Formula, Symmetry, System, Theory, Energy relative to the unstrained cell [meV/atom], "Mean in-plane stress, positive in tension [GPa]"
CaSn2ZnO4, "I4mm, no. 107", -1% biaxial strain in the (001) plane, PET-OMAD-S+D3(BJ) (machine-learned potential), 1.481, -1.440